HISS gives an N dangling bond (backed by two Si) near the interface of Si3N4 on Si(001) (0.1 Å into the amorphous Si3N4 from interface 2) (remark: one site in one model; the same calculation in HSE06 missed its lab check) a defect effective U parameter centered on charge state 0 of 0.74 eV.
r2SCAN+rVV10 predicts that a rearranged form of bare C54-TiSi2(001), after adsorbing 15.3 H per nm² (periodic surface cell, 1.57 nm² in area) (remark: a rebuilt layer, which a real surface needn't reach) has a mean Bader charge (added H bonded to 1 Si and 1 Ti) of -0.66 e, a mean H-Ti bond length (added H bonded to 1 Si and 1 Ti) of 1.933 Å and a mean H-Si bond length (added H bonded to 1 Si and 1 Ti) of 1.601 Å.
B2GP-PLYP-D3(BJ)//ωB97X-D3(BJ) predicts that the gas-phase ion-pair formation e⁻ + GeMe3Et → GeMe2Et⁺ + CH3⁻ + e⁻ (remark: not checked against measurements) has a thermodynamic threshold energy at 0 K of 9.61 eV.
r²SCAN predicts that a Ga atom (with a share of the trapped electrons; neighbours O at 1.84, 1.88 and 1.98 Å; nearest metal In at 2.65 Å; 2.17 Å from the defect) at an O vacancy holding one H (charge -1; as H on metal; the missing O was bonded to 3 In and 1 Ga; nearest metals Ga at 2.0 Å, Ga at 2.2 Å, In at 2.3 Å, In at 2.3 Å and In at 2.9 Å) in non-crystalline InGaZnO4 (remark: such values missed their lab check; a learned potential made the glass; metals trap two of the electrons, and in HSE06 such forms are almost never as stable as charge +1; includes a lasting rearrangement of the glass) has a ⁷¹Ga quadrupole coupling constant (C_Q) of 22.5 MHz and a quadrupolar asymmetry of 0.36.
HISS predicts that an O vacancy near the interface of amorphous SiO2 on amorphous InGaZnO4 (2.2 Å into the amorphous InGaZnO4 from interface 1, at a site bonded to 1 Ga + 1 In + 1 Zn, Fermi level at the VBM of amorphous InGaZnO4, against O2 molecules) (remark: one site in one model; not checked against measurements) has a defect formation energy E_f for q = +1 of 1.53 eV and a defect formation energy E_f for q = 0 of 3.87 eV.
LAK with a full core hole on r2SCAN geometries gives an O atom (neighbours Zn at 1.94 Å (which has 4 O), In at 2.03 Å (4 O), In at 2.03 Å (6 O)) in a-InGaZnO (In:Ga:Zn = 10:1:1) (lower-energy rearrangement of defect-free quenched sample 4, with a broadening of 1 eV, photon energies calibrated to the peak measured for ZnO) (remark: such values missed their lab check; a learned potential made the glass) an O K-edge absorption threshold (taken at a cross-section of 0.25 Mb) of 531.17 eV, an O K-edge XAS intensity-weighted average energy (IWAE, 528–548 eV) of 538.25 eV, an O K-edge XAS peak position (1st of 3 peaks) of 532.7 eV, a photon energy of O K-edge absorption peak 2 of 3 of 535.8 eV and a photon energy at the 3rd of 3 O K-edge absorption maxima of 547.3 eV.
rev-vdW-DF2 on r2SCAN+rVV10 geometries gives Bi adatom on free-standing 1H-MoS2 monolayer with a θ = 21.8° 5-7 tilt GB featuring S-S bonds (remark: not checked against measurements; assumes that the spin changes freely) an energy barrier for passing through the monolayer from the landing site of 2.31 eV.
LAK + Landauer transport gives Ag-decorated Σ5 (210)[001] symmetric tilt GB in face-centred cubic Rh (sitting substitutionally on Rh positions, solute excess counted as 3.1 solute atoms per nm²) (remark: the same calculation in r2SCAN missed its lab check on pure metals' clean boundaries; may not be converged) an impurity-induced excess boundary resistance (resistance × area) of 0.106 fΩ m², a RA product of 0.408 fΩ m², a 1 − T̄ (T̄ = mean electron transmission probability) of 49.1 % and an area-normalized Landauer conductance of 1.206 ×10¹⁵ S/m².
rev-vdW-DF2 gives Ru(Me-amd)2 adsorbed on Ru/Si-terminated CsCl-type RuSi(110) (Me-amd: N,N'-dimethylacetamidinate) a q_ads (Bader) of -1.13 e, a work function change upon adsorption at one adsorbate per 1.7 nm² of -1.52 eV and a highest harmonic wavenumber of the adsorbate of 3068 cm⁻¹.
r²SCAN predicts that Mo substituting for Al at the (110) antiphase boundary in cubic nickel monoaluminide in #221 (R = 1/2[1-11], after in-plane sliding away from the ideal structure) has a Bader charge of Mo at the site nearest the fault plane of 0.10 e, a nearest-neighbor distance of Mo on the site nearest the fault plane of 2.475 Å, a Q_Bader(Mo), far from the fault of 0.46 e, a dNN(Mo) far from the fault of 2.492 Å and a ΔV_rel at a site remote from the fault plane of 4.6 Å3.
harmonic transition-state theory on r2SCAN+rVV10//rev-vdW-DF2 gives the reaction SiI2OCH(CH2N(CH3)2)(CH3)* → SiIOCH(CH2N(CH3)2)(CH3)* + I* on Ni/Si-terminated NiSi(111) (remark: the same calculation in rev-vdW-DF2 missed its lab check on barriers) a base-10 logarithm of the forward reaction rate constant in s⁻¹ at 200 °C of 11.6, a base-10 logarithm of the forward reaction rate constant in s⁻¹ at 300 °C of 11.8, a base-10 logarithm of the forward reaction rate constant in s⁻¹ at 400 °C of 12.0 and a base-10 logarithm of the per-site reverse rate constant in s⁻¹ at 300 °C and unit coverages of 7.9.
RPBE on r2SCAN+rVV10 geometries gives one Ir atom on free-standing monolayer 1H-MoS2 with O substituting both S atoms of one column (remark: the same calculation in r2SCAN+rVV10 missed its lab check) an ETS − E_free atom for penetration through the sheet of 1.64 eV and an energy at the top of the pass-through path measured from the adatom state on the pristine monolayer of 4.08 eV.
rev-vdW-DF2 predicts that Hf-doped Al(111) (one substitutional Hf in the topmost layer) (remark: this method missed its lab check on pure metals) has a formation energy of substitutional Hf on the Al site (referenced to the elemental solids) of -0.49 eV and an energy change on moving the impurity to this site from an equivalent site 4.7 Å below the surface of 0.65 eV.
ωB97M-V//PBE0-D3(BJ) gives the gas-phase reaction AsMe2(OH) → AsMe2 + OH (remark: not checked against measurements) a bond dissociation enthalpy at 298 K of 350.8 kJ/mol, a Gibbs free energy of reaction at 298 K and 1 bar of 306 kJ/mol, a Gibbs free energy of reaction at 500 K and 1 bar of 275 kJ/mol and a Gibbs free energy of reaction at 700 K and 1 bar of 245 kJ/mol.
ωB97M-V//ωB97X-D3(BJ) gives the gas-phase dissociation mmp⁺ (rearranged) → CH3OCH2C(CH3)2⁺ + O (parent molecule: 1-methoxy-2-methyl-2-propoxyl radical) (remark: not checked against measurements) a dissociation energy (T = 0 K) of 5.08 eV.
TASK predicts that Hf on In's site near the interface of amorphous HfO2 on amorphous In3GaZn2O8 (3.1 Å into the amorphous In3GaZn2O8 from interface 1) (remark: one site in one model; shallow levels aren't counted) has a lowest-formation-energy charge state across the whole amorphous In3GaZn2O8 band gap of 1 e.